Calculations on α-cristobalite SiO2 in No. 92 with GGA-PBEsol yield a structural energy difference relative to the Ima2 form of -4.31 meV per atom.